| compound | system | functional | remark | transition level above valence band of orthorhombic Hf0.5Zr0.5O2 (+1/0) [eV] | transition level above valence band of orthorhombic Hf0.5Zr0.5O2 (0/-1) [eV] | transition level above valence band of orthorhombic Hf0.5Zr0.5O2 (-1/-2) [eV] |
|---|---|---|---|---|---|---|
| O vacancy in the interfacial region of orthorhombic Hf₀.₅Zr₀.₅O₂(100) on amorphous SiO₂ | 1.8 Å into orthorhombic Hf₀.₅Zr₀.₅O₂ from interface 1, site bonded to 2 Hf + 1 Zr | r2SCAN | one site in one model; a metastable level in HSE06; the same calculation in HSE06 missed its lab check | 3.32 | 4.43 | 4.23 |